| crystal | symmetry | functional | remark | result |
|---|---|---|---|---|
| tetragonal Zn2OSe | #122 | an optimally tuned hybrid (PBE-based, with a spin-orbit correction) | - | calculated optimally tuned hybrid-functional separation between the lowest direct gap and the fundamental gap 0.02 eV |
| Al3F11 | P21/c | an optimally tuned hybrid (PBE-based) | - | calculated optimally tuned hybrid-functional separation between the lowest direct gap and the fundamental gap 0.04 eV; tuned short-range exact-exchange mixing parameter 49.3 %; spread of the Wannier function used for tuning 0.52 Å² |
| orthorhombic ordered Ga0.5Al0.5Te | #36 | an optimally tuned hybrid (PBE-based, with a spin-orbit correction) | - | calculated optimally tuned hybrid-functional separation between the lowest direct gap and the fundamental gap 0.00 eV |
| orthorhombic HfCuRbS3 | #63 | an optimally tuned hybrid (PBE-based, with a spin-orbit correction) | - | calculated optimally tuned hybrid-functional separation between the lowest direct gap and the fundamental gap 0.01 eV |
| orthorhombic HfCuRbSeS2 | #63 | an optimally tuned hybrid (PBE-based, with a spin-orbit correction) | - | calculated optimally tuned hybrid-functional separation between the lowest direct gap and the fundamental gap 0.00 eV |
| monoclinic In3Li3SiTe4Se4 | #3 | an optimally tuned hybrid (PBE-based, with a spin-orbit correction) | - | calculated optimally tuned hybrid-functional separation between the lowest direct gap and the fundamental gap 0.00 eV |
| orthorhombic InCdBr3 | #62 | an optimally tuned hybrid (PBE-based, with a spin-orbit correction) | - | calculated optimally tuned hybrid-functional separation between the lowest direct gap and the fundamental gap 0.34 eV |
| 2H-SiC | - | an optimally tuned hybrid (PBE-based) | - | calculated optimally tuned hybrid-functional separation between the lowest direct gap and the fundamental gap 1.89 eV; tuned short-range exact-exchange mixing parameter 25.0 %; spread of the Wannier function used for tuning 1.99 Å² |
| K2CuAs | Cmcm | an optimally tuned hybrid (PBE-based, with a spin-orbit correction) | - | calculated optimally tuned hybrid-functional separation between the lowest direct gap and the fundamental gap 0.15 eV |
| β-CaB4O7 | - | an optimally tuned hybrid (PBE-based) | - | calculated optimally tuned hybrid-functional separation between the lowest direct gap and the fundamental gap 0.34 eV; tuned short-range exact-exchange mixing parameter 36.0 %; spread of the Wannier function used for tuning 0.82 Å² |
| rhombohedral TlSbO3 | #160 | an optimally tuned hybrid (PBE-based, with a spin-orbit correction) | - | calculated optimally tuned hybrid-functional separation between the lowest direct gap and the fundamental gap 0.39 eV |
| orthorhombic CsVO6S | #57 | an optimally tuned hybrid (PBE-based, with a spin-orbit correction) | - | calculated optimally tuned hybrid-functional separation between the lowest direct gap and the fundamental gap 0.00 eV |
| trigonal Dy4O5S | #164 | an optimally tuned hybrid (PBE-based) | 4f levels left out | calculated optimally tuned hybrid-functional separation between the lowest direct gap and the fundamental gap 0.21 eV; tuned short-range exact-exchange mixing parameter 33.6 %; spread of the Wannier function used for tuning 2.22 Å² |
| tetragonal In2Ba6O9 | #87 | an optimally tuned hybrid (PBE-based, with a spin-orbit correction) | - | calculated optimally tuned hybrid-functional separation between the lowest direct gap and the fundamental gap 0.00 eV |
| ScCl3 | P63/mmc | an optimally tuned hybrid (PBE-based) | - | calculated optimally tuned hybrid-functional separation between the lowest direct gap and the fundamental gap 0.02 eV; tuned short-range exact-exchange mixing parameter 44.1 %; spread of the Wannier function used for tuning 1.36 Å² |
| orthorhombic In2MgSiN4 | #31 | an optimally tuned hybrid (PBE-based, with a spin-orbit correction) | - | calculated optimally tuned hybrid-functional separation between the lowest direct gap and the fundamental gap 0.20 eV |
| Sc2CdS4 thiospinel | - | an optimally tuned hybrid (PBE-based, with a spin-orbit correction) | - | calculated optimally tuned hybrid-functional separation between the lowest direct gap and the fundamental gap 0.00 eV |
| monoclinic Cs2GeTeSe2 | #12 | an optimally tuned hybrid (PBE-based, with a spin-orbit correction) | - | calculated optimally tuned hybrid-functional separation between the lowest direct gap and the fundamental gap 0.08 eV |
| tetragonal ZnSiAs2 | #112 | an optimally tuned hybrid (PBE-based, with a spin-orbit correction) | - | calculated optimally tuned hybrid-functional separation between the lowest direct gap and the fundamental gap 0.37 eV |
| hexagonal YGaO3 | P63cm | an optimally tuned hybrid (PBE-based, with a spin-orbit correction) | - | calculated optimally tuned hybrid-functional separation between the lowest direct gap and the fundamental gap 0.03 eV |
| Li3InO3 | R-3 | an optimally tuned hybrid (PBE-based, with a spin-orbit correction) | - | calculated optimally tuned hybrid-functional separation between the lowest direct gap and the fundamental gap 0.18 eV |
| In8SeS5Cl6 | Cm | an optimally tuned hybrid (PBE-based, with a spin-orbit correction) | - | calculated optimally tuned hybrid-functional separation between the lowest direct gap and the fundamental gap 0.25 eV |
| tetragonal V3Mg4CuO12 | #122 | an optimally tuned hybrid (PBE-based, with a spin-orbit correction) | - | calculated optimally tuned hybrid-functional separation between the lowest direct gap and the fundamental gap 0.04 eV |
| paracostibite (CoSbS) | - | an optimally tuned hybrid (PBE-based, with a spin-orbit correction) | - | calculated optimally tuned hybrid-functional separation between the lowest direct gap and the fundamental gap 0.02 eV |
| monoclinic InAgGe2O6 | #15 | an optimally tuned hybrid (PBE-based, with a spin-orbit correction) | - | calculated optimally tuned hybrid-functional separation between the lowest direct gap and the fundamental gap 0.03 eV |
| rhombohedral HgCaO2 | #166 | an optimally tuned hybrid (PBE-based, with a spin-orbit correction) | - | calculated optimally tuned hybrid-functional separation between the lowest direct gap and the fundamental gap 0.45 eV |
| α-GaLiO2 | #166 | an optimally tuned hybrid (PBE-based, with a spin-orbit correction) | - | calculated optimally tuned hybrid-functional separation between the lowest direct gap and the fundamental gap 0.19 eV |
| tetragonal ordered ZnSe0.5S0.5 | #115 | an optimally tuned hybrid (PBE-based, with a spin-orbit correction) | - | calculated optimally tuned hybrid-functional separation between the lowest direct gap and the fundamental gap 0.00 eV |
| Li3BaCaPN4 | P21 | an optimally tuned hybrid (PBE-based, with a spin-orbit correction) | - | calculated optimally tuned hybrid-functional separation between the lowest direct gap and the fundamental gap 0.01 eV |
| LaCuTe2 | P21/c | an optimally tuned hybrid (PBE-based, with a spin-orbit correction) | - | calculated optimally tuned hybrid-functional separation between the lowest direct gap and the fundamental gap 0.00 eV |
| tetragonal CuAgBaGeS4 | #82 | an optimally tuned hybrid (PBE-based, with a spin-orbit correction) | - | calculated optimally tuned hybrid-functional separation between the lowest direct gap and the fundamental gap 0.24 eV |
| orthorhombic TaAg3Te3Se | #31 | an optimally tuned hybrid (PBE-based, with a spin-orbit correction) | - | calculated optimally tuned hybrid-functional separation between the lowest direct gap and the fundamental gap 0.16 eV |